{"formula": "InGaZnO4 (amorphous, low density, 5.53 g/cm³)", "case": "Zn atom (bonded to 5 O at 1.92 to 2.33 Å), defect-free, quenched sample 2", "xc": "r2SCAN with semicore states", "remark": "such values missed their lab check; a learned potential made the glass", "⁶⁷Zn quadrupole coupling constant (C_Q) [MHz]": 18.3}